Simulation summary

wurtzite AlN (space group P63mc), Hf on Al's site next to Mg on Al's site, charge -1, spin 1/2, about Cs symmetry, nucleus: Al with 4 N at 1.89 to 1.93 Å, 2.98 Å from the atom with the most spin, mean of 2 alike by PBEsol on HSE06 geometries → aluminum-27 nuclear quadrupole coupling eQV_zz/h -1.48 MHz, Voronoi spin population of the atom 0.104 electrons
α-Al2O3, H_i–Ca_Al center, charge +1, spin 1/2, about C1 symmetry, nucleus: Al with 6 O at 1.79 to 2.24 Å, 2.24 Å from the atom with the most spin by HSE06 hybrid DFT → aluminum-27 nuclear quadrupole coupling eQV_zz/h -7.72 MHz, EFG asymmetry parameter η 0.74, Voronoi spin population of the atom -0.007 electrons, s-projected spin magnetization within the atom's PAW sphere -0.002 electrons, atomic p spin population ρp (PAW sphere) -0.004 electrons, integrated d spin density inside the atomic PAW sphere -0.001 electrons